First-principles data

## ZrSi2 in Cmcm, orthorhombic, Sb(i) migration, lattice parameters ordered b > a > c
PBEsol on r²SCAN geometries results
remark: not checked against measurements
Em in the (010) plane: 2.14 eV
upper bound on the migration barrier for three-dimensional diffusion: 3.40 eV
solution energy at the highest saddle point, relative to bulk Sb: 6.18 eV

## non-crystalline Al2O3 with OH, in reconstructed form, recoil ejection of OH from the surface, 1.11 nm² cell, 0 K, one simulation of a 7.591 eV kick along the outward normal to the whole OH unit, which is anchored by 1 O-Al bond and whose O sits 0.41 Å below the top atom
r²SCAN molecular dynamics results
remark: a learned potential made the glass
E_kin,⊥(OH) at t = 5.96 fs: 6.32 eV
E_kin,⊥(OH) at t = 12.73 fs: 4.38 eV
E_kin,⊥(OH) at t = 20.79 fs: 2.78 eV
E_kin,⊥(OH) at t = 29.79 fs: 1.77 eV
E_kin,⊥(OH) at t = 43.29 fs: 1.07 eV
E_kin,⊥(OH) at t = 58.29 fs: 0.74 eV

## rearranged form of fluorinated β-Ga2O3(010), with terminal F and bridging F, recoil ejection of O from the surface, 1.37 nm² cell at 0 K, O with 3 O-Ga bonds to the surface lying 1.75 Å below the highest atom, kick at 50° from the outward normal and a random open azimuth
r2SCAN results
mean length of its O–Ga bonds with the surface prior to the kick: 1.89 Å
q_Bader of the kicked O (before the kick): -1.27 e
average Bader charge on the bonded Ga neighbours prior to recoil: 2.00 e

## reaction Ti(N(CH3)2)2Cl2* + SiI3* → Ti(N(CH3)2)2Cl* + SiClI3* on Si-terminated C49-TiSi2(021) (axes a < c < b)
optB88-vdW//rev-vdW-DF2 results
remark: this method puts whole depositions too far uphill; the surface itself rearranges; an adsorbate has partly split
reaction energy with each species adsorbed separately: 1.11 eV

## AlN, boron–scandium complex (B(Al)–Sc(Al)), charge -1, spin 1/2, about C1 symmetry, nucleus: N with 4 Al at 1.89 to 1.94 Å and 1 Sc at 2.86 Å, 2.86 Å from the atom with the most spin
HSE06 results
p-projected spin magnetization within the atom's PAW sphere: 0.012 electrons

## substrate-free ZrO2 film with a thickness of 6 cation layers, cut parallel to the (001) plane of the polar Pca21 crystal, polar axis ∥ c, 1×2 cell (53 Å²), per cell: 2 OH⁻ added on the (+) face, as many H⁺ on the (−) face, 2 mid-film Zr replaced by Ga, 1 O vacancy
r²SCAN on r²SCAN+rVV10 geometries results
remark: not checked against measurements; the doped film is only metastable; includes a rearrangement of a face
solution energy per gallium atom from β-Ga2O3, releasing monoclinic ZrO2: 0.715 eV per Ga

## m-HfO2, lanthanum–tantalum complex (La(Hf)–Ta(Hf)), charge +1, spin 1/2, about C1 symmetry, nucleus: Ta with 7 O at 1.89 to 2.23 Å, part of the defect, 3.91 Å from the atom with the most spin
r²SCAN on HSE06 geometries results
remark: transition-metal guests' couplings missed their lab check; the isotropic part lacks core polarization; in a test radical the isotropic part was over 25% off the all-electron value
¹⁸¹Ta anisotropic hyperfine parameter b (A∥ = a + 2b): 0.09 MHz

## amorphous In-Zn mixed oxide with a molar In-to-Zn ratio of 1:1, O atom (bonded to 2 In and 2 Zn; 3.44 Å from the defect) at interstitial H (charge +1; as a hydroxyl; nearest metals Zn at 2.5 Å, Zn at 2.5 Å, Zn at 2.5 Å, In at 2.7 Å and In at 2.8 Å)
LAK on r²SCAN geometries results
remark: such values missed their lab check; a learned potential made the glass; includes a lasting rearrangement of the glass
C_Q (e²qQ/h) of ¹⁷O: 1.90 MHz

## MgZn3Se4 in P-43m, cubic, tantalum interstitial defect, ordered alloy
DD-RSH-CAM results
remark: a lower state may be missing; this method missed its lab check on levels
emission FWHM at 300 K for electron capture in charge state +3: 0.30 eV

## 4H-SiC, silicon-site scandium neighboring silicon-site vanadium, 4H polytype, charge -1, spin 1/2, on the quasi-cubic site of Si and the quasi-cubic site of Si, about C1 symmetry, nucleus: Sc with 4 C at 2.10 to 2.14 Å, part of the defect, 3.09 Å from the atom with the most spin
HSE06 results
remark: transition-metal guests' couplings missed their lab check
Fermi contact hyperfine coupling of ⁴⁵Sc: -13.6 MHz
anisotropic hyperfine constant b of ⁴⁵Sc (A∥ = a + 2b): -1.84 MHz

## the reaction HBr* → Br* + H* on Sc/Si-terminated ScSi(010) (axes c < a < b)
rev-vdW-DF2 results
remark: this method missed its lab check; the saddle is mainly another motion than the bond's breaking
Ea from the adsorbed reactant: 0.03 eV
ETS − E(gas-phase reactant): -0.44 eV

## oxidative attack of H2O2 on the Ge–S bond of the GeH2(OH)–SGeH3 cluster model of GeS2 in water, pathway other than the lowest located, oxidation via two or more elementary steps, 3 additional waters treated explicitly, 1 molar etchant
PBE0-D3(BJ)/SMD//B3LYP-D4 results
remark: this method missed its lab check
Gibbs free energy barrier at 25 °C (largest rise from the reactants or any preceding minimum): 135.7 kJ mol⁻¹

## ZrO2 in P4_2/nmc, tetragonal, tetragonal phase, pulled along [110] with every other stress component zero
RPBE results
true stress at 1% tensile strain: 3.54 GPa
true stress at 2.5% tensile strain: 8.70 GPa

## clean Mo(110), C atom (in C4H11NSi; bonded to 3 H and C) of reacted SiH3(NEt2) (split into C4H11NSi (on Mo) and 2 × H (on Mo)), θ = 0.89 nm⁻²
RPBE ΔSCF on r²SCAN+rVV10 geometries results
remark: its lab check passed, but had no case like this; other products may be lower; the hole is probably overscreened in this small cell; a charge-transfer final state, so the main line may lie higher
BE(C 1s) relative to the Fermi edge with single-line experimental calibration: 285.62 eV

## planar-constrained hexagonal h-GaN with 16.7% of the cations replaced by Zn and 16.7% by Si, in-plane lattice fixed to that of wurtzite (0001) at -2% biaxial strain, one Ga32Zn8Si8N48 special quasirandom structure
PBEsol results
remark: not checked against measurements
a-axis length: 3.090 Å
unit-cell edge c: 5.405 Å

## polar orthorhombic (Pca21) Hf0.25Zr0.75O2 with Ga on 6.25% of the cation sites and compensating vacancies on 1.56% of the O sites, stress-free, one quasi-random Zr23Hf7Ga2O63 cell
PBEsol results
remark: not checked against measurements
BH: 197 GPa
isotropic aggregate shear modulus, (GV + GR)/2: 88 GPa

## CH3C(CH)O* → CH2C(CH)O* + H* on Al/Ru-terminated RuAl(110)
optB88-vdW//rev-vdW-DF2 results
remark: not checked against measurements
reaction energy with each species adsorbed separately: 0.03 eV

## diamond (C), rhenium on a lattice site, total spin moment of 1 μB in the 0 charge state and 0 μB in the -1 charge state
HISS results
remark: this method missed its lab check
transition level ε(0/-) measured from the VBM: 3.73 eV
transition level ε(0/-) measured down from the CBM: 2.29 eV

## reaction Ru(PhEt)* + O* → Ru(cyclo[C(CH2CH2)CHCHCHCHCH])* + OH* on Ru(10-15), PhEt: ethylbenzene
harmonic transition-state theory on optB88-vdW//rev-vdW-DF2 results
remark: the same calculation in rev-vdW-DF2 missed its lab check on barriers; an adsorbate's ring lies on the surface, and has nearly left its metal
log10 of the forward rate coefficient in s⁻¹ per surface site at 200 °C, for unit coverages of the reactants: -6.3
log10 of the forward rate coefficient in s⁻¹ per surface site at 300 °C, for unit coverages of the reactants: -3.1
log10 of the forward rate coefficient in s⁻¹ per surface site at 400 °C, for unit coverages of the reactants: -0.8

## amorphous In-Ga-Zn-O (In:Ga:Zn = 3:1:1), O atom (bonded to 3 In and 1 Ga; 2.77 Å from the defect) at an O vacancy with one H 3.6 Å away (charge -1; as H on metal; the missing O was bonded to 2 In and 1 Zn; the metals nearest to the vacant site are In at 1.6 Å, In at 2.1 Å, In at 2.2 Å, Zn at 2.6 Å and Zn at 3.1 Å)
HSE06 on r²SCAN geometries results
remark: such values missed their lab check; a learned potential made the glass; it may ionize in a larger cell; metals trap two of the electrons, and in HSE06 such forms are almost never as stable as charge +1
C_Q (e²qQ/h) of ¹⁷O: -2.11 MHz

## amorphous Ga-Zn mixed oxide with a molar Ga-to-Zn ratio of 2:1, Ga atom (bonded to 4 O; 3.48 Å from the defect) at an O vacancy holding one H (charge +1; as H on metal; the missing O was bonded to 2 Ga and 1 Zn; nearest metals Ga at 1.7 Å, Zn at 3.0 Å, Ga at 3.0 Å, Ga at 3.2 Å and Ga at 3.5 Å)
r2SCAN results
remark: such values missed their lab check; a learned potential made the glass; includes a lasting rearrangement of the glass
quadrupole interaction constant C_Q of the ⁷¹Ga nucleus: 17.2 MHz
electric field gradient asymmetry parameter: 0.48

## one Cl atom on free-standing graphene with a divacancy whose 4 rim atoms are replaced by N and O in turn, at the transition state for permeation
r²SCAN+rVV10 results
remark: bonds of the sheet break open
highest harmonic wavenumber of the guest with the sheet frozen: 426 cm⁻¹
2nd highest harmonic normal-mode frequency of the guest with all host atoms fixed: 210 cm⁻¹
harmonic frequency of the adsorbate's 3rd highest mode (substrate held fixed): 117 cm⁻¹

## MgO, scandium–vacancy complex (Sc(Mg)–V(Mg)), charge +1, spin 1, about C2v symmetry, nucleus: Mg with 6 O at 2.00 to 2.23 Å, 2.23 Å from the atom with the most spin, mean of 2 alike
PBEsol on HSE06 geometries results
remark: HSE06, which gave the structure, may spread the hole too far
²⁵Mg quadrupolar coupling constant CQ: 2.21 MHz
Voronoi spin population of the atom: 0.005 electrons

## reactant complex of the gas-phase oxidative addition Rh(MeCp) + CH3OH → RhH(CH3O)(MeCp), triplet spin state
ωB97M-V//ωB97X-D3(BJ) results
remark: not checked against measurements
enthalpy relative to the separated reactants at 298 K: -62.2 kJ mol⁻¹

## ZrSSe/ZrSe2 van der Waals bilayer in AbC BcA stacking, upper ZrSSe layer with S facing ZrSe2, Se facing vacuum and Zr in between, stacking written from the bottom layer up, anion sites capitalized, lattice mismatch fully accommodated by strain
LDA results
remark: not checked against measurements; rough, as the gap is nearly or fully closed
VBM energy with the top-side vacuum level set to zero: -5.732 eV
energy of the conduction band bottom with the top-side vacuum level set to zero: -5.694 eV

## amorphous In-Ga-Zn oxide (In:Ga:Zn = 2:1:2), Ga atom (bonded to 4 O; 3.25 Å from the defect) at an O vacancy (charge +2; the missing O was bonded to 2 In and 1 Ga; nearest metals Ga at 2.0 Å, In at 2.4 Å, In at 2.4 Å, Zn at 3.1 Å and Ga at 3.3 Å)
LAK on r²SCAN geometries results
remark: such values missed their lab check; a learned potential made the glass
quadrupole interaction constant C_Q of the ⁷¹Ga nucleus: 14.4 MHz

## Ta in Im-3m, cubic, vacancy-mediated migration of gallium, on the Ta sublattice, in a pair with one Ta vacancy
r2SCAN results
remark: this method missed its lab check on differences between solutes
Ea for diffusion, equilibrium cv: 3.67 eV
extrinsic diffusion activation energy (fixed vacancy concentration): 0.50 eV

## amorphous Ga-Zn oxide (Ga:Zn = 5:1), O atom (neighbours Ga at 1.78 Å (which has 4 O), Ga at 1.87 Å (5 O), Ga at 2.09 Å (6 O)), defect-free, quenched sample 7, 1 eV broadening, energy scale calibrated to ZnO's measured peak
r²SCAN with half a core hole results
remark: such values missed their lab check; a learned potential made the glass
O K-edge absorption onset at a cross section of 0.25 Mb: 532.79 eV
E_centroid (O K-edge XAS, 528–548 eV): 539.46 eV
oxygen K-edge absorption peak energy (1st of 2 peaks): 535.4 eV
energy position of oxygen K-edge XANES peak 2 of 2: 541.7 eV

## a single Pt adatom on Au(111) under 3% of biaxial tension
r²SCAN+rVV10 results
d_min(adatom–Au) at the saddle point of the lowest-energy hopping path: 2.54 Å
perpendicular height at the transition state for the most favourable hop, referenced to the clean surface's highest atom: 1.62 Å
Bader charge at the saddle point of the lowest-barrier hop: -0.16 e
abs(μ_spin) on the adatom (Hirshfeld, easiest-hop saddle): 0.00 Bohr magnetons

## c-In2O3, molybdenum–oxygen complex (Mo(In)–O(i)), minimum-energy configuration at every charge state
HSE06 results
remark: not checked against measurements
relaxation volume at charge +1, Fermi level at the top of the valence band: 2.2 Å^3
trace of the relaxation volume tensor for q = +1, EF at the CBM: 8.1 Å^3
biaxial strain coefficient of the defect formation energy ((001) plane, tensile positive), lowest value over all orientations, charge state +1, Fermi energy at the valence-band edge: -52 meV/%
max. slope of formation energy vs. (001) biaxial tensile strain across orientational variants of the defect, q = +1, EF = VBM: -6 meV/%
dE_f/dε for uniaxial stress ∥ [110] (ε > 0 in tension, q = +1, EF = E_VBM, min. over orientations): -52 meV/%
formation energy change per unit tensile strain under [110] uniaxial stress, highest value over orientations, q = +1, EF at the valence band maximum: 48 meV/%

## rhombohedral BaTiO3, titanium-site gadolinium
HSE06 results
remark: the host's gap is unsure; not checked against measurements; 4f levels left out
transition level ε(+/-) measured from the VBM: 0.78 eV
transition level ε(+/-) measured down from the CBM: 3.37 eV

## amorphous In-Zn mixed oxide with a molar In-to-Zn ratio of 1:2, O atom (neighbours Zn at 1.95 Å (which has 4 O), In at 2.09 Å (6 O), Zn at 2.18 Å (5 O), In at 2.19 Å (5 O)), no defects, quench #4, broadening = 1 eV, energy calibrated to expt. ZnO peak
LAK with a full core hole on r²SCAN geometries results
remark: not checked against measurements; a learned potential made the glass
peak absorption cross section at the oxygen K edge (1st peak out of 2): 0.85 Mb
O K-edge absorption cross section at the 2nd of 2 peaks: 0.81 Mb